Q: What does PBEsol give for monoclinic NbTi₂C (C2/m, no. 12)?
A: The ΔHf is -0.47 eV/atom.

Task: estimate the LDA result for monoclinic V₂GaInO₈ (C2/m, no. 12).
Answer: ΔHf -2.39 eV/atom

Task: estimate the WC result for CoAl5 (I4/mcm) (remark: doubtful: it includes the strain energy of another functional's geometry).
Answer: ΔHf -0.27 eV/atom

Q: What does r2SCAN give for Rh2CuAl3 (P-3m1)?
A: The ΔHf is -0.82 eV/atom.

Task: estimate the PBEsol result for tetragonal CuNiAg₂ (P4/mmm, no. 123).
Answer: ΔHf 0.18 eV/atom

Q: What does r2SCAN give for Co4HfTiSi4 (Cmmm)?
A: The ΔHf is -0.63 eV/atom.

Task: estimate the PET-OMat-S (machine-learned potential) result for monoclinic Bi₂Sn₂Te₅ (Cm, no. 8).
Answer: ΔHf -0.22 eV/atom

Q: What does r2SCAN+D3(BJ)-ATM give for cubic In₆Cd₄O₁₂Te (I4̄3m, no. 217) (remark: doubtful: it includes the strain energy of another functional's geometry)?
A: The ΔHf is -1.38 eV/atom.

Q: What does r2SCAN give for trigonal AgRh₂Ru (P3m1, no. 156)?
A: The ΔHf is 0.22 eV/atom.

Task: estimate the RPA@r2SCAN result for tetragonal Ag₃H₂F (I4/mmm, no. 139).
Answer: ΔHf -0.09 eV/atom

Q: What does LDA give for monoclinic Sn₂Pb₃MgTe₆ (C2/m, no. 12) (remark: doubtful: it includes the strain energy of another functional's geometry)?
A: The ΔHf is -0.38 eV/atom.

Task: estimate the SevenNet-0 (machine-learned potential) result for rhombohedral HgSn₄SeTe₄ (R3m, no. 160).
Answer: ΔHf -0.29 eV/atom

Q: What does r2SCAN+D3(BJ) give for monoclinic PdTeBr₂ (P2₁/m, no. 11)?
A: The ΔHf is -0.55 eV/atom.

Task: estimate the r2SCAN result for hexagonal Zn₆HfMg₂ (P6/mmm, no. 191).
Answer: ΔHf -0.14 eV/atom

Task: estimate the PBEsol result for hexagonal BeKAs (P6̄m2, no. 187).
Answer: ΔHf -0.38 eV/atom

Q: What does r2SCAN+SOC give for trigonal TaZr₄HfN₆ (P3m1, no. 156)?
A: The ΔHf is -1.77 eV/atom.

Task: estimate the PBEsol result for hexagonal Pt₃W (P6₃/mmc, no. 194).
Answer: ΔHf -0.24 eV/atom

Task: estimate the r2SCAN+SOC result for GaIn4As5 (Imm2) (remark: doubtful: it includes the strain energy of another functional's geometry).
Answer: ΔHf -0.40 eV/atom

Task: estimate the r2SCAN result for ScZrP2 (R-3m).
Answer: ΔHf -1.64 eV/atom

Q: What does MS2 give for tetragonal Pb₄CGe₃ (P4̄m2, no. 115) (remark: doubtful: it includes the strain energy of another functional's geometry)?
A: The ΔHf is 0.71 eV/atom.

Task: estimate the mBEEF result for monoclinic TiGeSi (C2/c, no. 15) (remark: doubtful: it includes the strain energy of another functional's geometry).
Answer: ΔHf -0.42 eV/atom

Task: estimate the r2SCAN result for W2IrRu (Cmmm).
Answer: ΔHf -0.11 eV/atom

Q: What does PET-MAD-S 1.6 (machine-learned potential) give for tetragonal ordered Hf₀.₅Ti₀.₅Au (P4mm, no. 99)?
A: The ΔHf is -0.50 eV/atom.

Task: estimate the MACE-MPA-0 (machine-learned potential) result for tetragonal MnVCaP₂ (I4̄m2, no. 119) (remark: doubtful: it relaxed to a cell whose proportions differ from the given one's by over 8%).
Answer: ΔHf -0.82 eV/atom

Q: What does PBEsol give for trigonal CSi₅ (P3m1, no. 156)?
A: The ΔHf is 0.27 eV/atom.

Q: What does r2SCAN+rVV10 give for rhombohedral NaLaS₂ (R3m, no. 160) (remark: doubtful: it includes the strain energy of another functional's geometry)?
A: The ΔHf is -2.12 eV/atom.

Q: What does r2SCAN give for tetragonal La₂Cd₂Sb₂N (I4/mmm, no. 139)?
A: The ΔHf is -0.80 eV/atom.

Task: estimate the HSE06+D3(BJ) result for monoclinic ordered Sn₂Se₂.₅S₀.₅ (P2/m, no. 10).
Answer: ΔHf -0.45 eV/atom

Q: What does SCAN+rVV10 give for monoclinic Ga₂Cu₂Te₃Se (C2, no. 5) (remark: doubtful: it includes the strain energy of another functional's geometry)?
A: The ΔHf is -0.31 eV/atom.

Q: What does HSE06 give for Ba3SrSn8 (Pmn21)?
A: The ΔHf is -0.58 eV/atom.

Q: What does LDA give for Cd3ZnTe4 (P3m1)?
A: The ΔHf is -0.36 eV/atom.

Task: estimate the optB86b-vdW result for tetragonal In₃NaAs₂Te₂ (P4̄m2, no. 115) (remark: doubtful: it includes the strain energy of another functional's geometry).
Answer: ΔHf -0.34 eV/atom